GeHf2O8Zr (#25) by PBE → cell volume per atom 11.2 Å³ per atom